First-principles data

Formula, Space group, Method, Formation energy [eV/atom], measured
Ag5 Ba1, P6/mmm, DFT (r2SCAN), -0.16, -
Nb3 O10 Sr4, I4/mmm, DFT (r2SCAN), -3.08, -
Co3 Sc1 Zn9, C2/m, DFT (r2SCAN), -0.14, -
As2 Cs4 Pt1, R-3m, r2SCAN+rVV10, -0.54, -
Mg1 Mn1 O6 V2, Cm, r2SCAN+U, -2.46, -
Br8 K6 Ni1, Fm-3m, r2SCAN+U+rVV10, -1.68, -
Pd2ZnAl, P4/mmm, DFT (r2SCAN), -0.75, -
Ag1 Au2 Sb1, Pmc21, DFT (r2SCAN), 0.03, -
ordered TiPtSn0.5Si0.5, Pm, DFT (r2SCAN), -0.97, -
Gd1 O8 Rb3 V2, P-3m1, DFT (r2SCAN), -2.77, -
Cl4 Na1 Y1, P2/c, r2SCAN+rVV10, -2.51, -
Mg1 Ni2 Si2, I4/mmm, DFT (r2SCAN), -0.40, -
Pb3 U1, Pm-3m, DFT (r2SCAN), -0.14, "formation enthalpy -71.9 kJ/mol, or -0.186 eV/atom (AuCu3 type, 298 K)"
Ca3 Ni1 Pd1, P21/m, DFT (r2SCAN), -0.34, -
Na4 O5 Sb1, I4, DFT (r2SCAN), -1.60, -
Au1 Ba2 Bi2 Pd1, P-6m2, r2SCAN+rVV10, -0.88, -
K4 O4 Rh1, C2/m, DFT (r2SCAN), -1.33, -
Cu1 Ga1 Ni1 Pd1, F-43m, DFT (r2SCAN), -0.31, -
Ag1 Cu1 Y4, P4/mmm, DFT (r2SCAN), -0.15, -
Ag2 Br5 Na3, I4/mmm, r2SCAN+rVV10, -1.25, -
ordered Hf0.25Zr0.75Bi, Pmmn, r2SCAN+rVV10, -0.40, -
Mn2 Si5 Ti4, Ibam, DFT (r2SCAN), -0.67, -
Li2 Ni1 Pb2 Pd1 Sc2, P-4m2, DFT (r2SCAN), -0.55, -
Ta6NbRu2, C2/m, DFT (r2SCAN), -0.24, -
As1 Na3 S4, I-43m, DFT (r2SCAN), -0.92, -
Cr1 F8 Mn2 Sr1, Cmmm, r2SCAN+U, -3.15, -
Cl4 Nb1 O1 Tl1, Pbca, r2SCAN+rVV10, -1.79, -
N6 Nb1 Sc2 Zr3, C2/m, DFT (r2SCAN), -1.92, -
C4H5O2N3, P21, r2SCAN+rVV10, -0.37, -
Cu15 Ge1 Zn4, P4/mmm, DFT (r2SCAN), -0.05, -
Au3 Ba3 Sr2, Cm, DFT (r2SCAN), -0.56, -
Cl6 Ta1 Te2, P-1, r2SCAN+rVV10, -1.22, -